First-principles data

When La2Rh2SiGeN2 [Imma] is calculated with GGA-PBEsol, the calculated band-gap energy is 0.00 eV.
We ran HSEsol on Ni5In3 [Cmmm] (+0.8% biaxial strain in the (010) plane) and found that its calculated band-gap energy is 0.00 eV.
We ran HSE on Mg2Cd3S3Se2 [Imm2] and found that its calculated band-gap energy is 2.37 eV.
When CsFeI2Br [C2/m] (spins up-up-down) is calculated with HSE, the calculated band-gap energy is 2.65 eV.
We ran PBEsol+DMFT on NiAs-type niobium monosulfide [P6_3/mmc] and found that its calculated band-gap energy is 0.00 eV.
When palladosilicide (palladium silicide) (-3% biaxial strain in the (11-20) plane) is calculated with HISS, the calculated band-gap energy is 0.00 eV. Measurements on unstrained Pd2Si (P-62m) find a band gap of 0 eV (a metal, no gap).
We ran HSE on ScSn2TaO6 [Fm-3m] and found that its calculated band-gap energy is 2.77 eV.
We ran N12 on LaSc3As4Se4 [Pm] and found that its calculated band-gap energy is 0.00 eV.
When Fe3Al (triiron aluminide) [Fm-3m] (-1% biaxial strain in the (111) plane) is calculated with HSE, the calculated band-gap energy is 0.00 eV. As measured, unstrained Fe3Al (Fm-3m) has a band gap of 0 eV (metallic, no gap).
When SnReS4 [P3m1] is calculated with HSE, the calculated band-gap energy is 0.00 eV.
When PbLa3Te4 [Cmmm] is calculated with AM05, the calculated band-gap energy is 0.00 eV.
When Zr3S2SeTe3 [R3] is calculated with r2SCAN+D3(BJ), the calculated band-gap energy is 0.00 eV.
We ran HSE on a sheet of Ge2Bi2Se5 and found that its calculated band-gap energy is 1.07 eV.
We ran evGW0@r2SCAN on SiAsS3 [C2/m] and found that its calculated band-gap energy is 2.59 eV.
We ran r²SCAN on PbSnZn2Te4 [R3m] and found that its calculated band-gap energy is 0.00 eV.
When Ba2C2I [C2/c] is calculated with HSE, the calculated band-gap energy is 0.00 eV.
We ran DSH on InPF6 [R-3] and found that its calculated band-gap energy is 7.97 eV.
We ran HSE on Ba2Cu6In [P-3m1] and found that its calculated band-gap energy is 0.00 eV.
We ran PBE0@PBE on MgLaLuO4 [Aem2] and found that its calculated band-gap energy is 6.54 eV.
We ran HSE on Li2Ba2SbBi [P-6m2] and found that its calculated band-gap energy is 1.20 eV.
When Pb2SiC [R3m] (at 1.5 GPa) is calculated with HISS, the calculated band-gap energy is 0.00 eV.
We ran r²SCAN on LaHfSbO6 [P312] (+1% biaxial strain in the (11-20) plane, other dimensions held) and found that its calculated band-gap energy is 3.97 eV.
We ran GW (G0W0 from r2SCAN) on Ga5N2P2As [Imm2] and found that its calculated band-gap energy is 1.44 eV.
When V4CrIr5 [P4/mmm] is calculated with GGA-PBEsol, the calculated band-gap energy is 0.00 eV.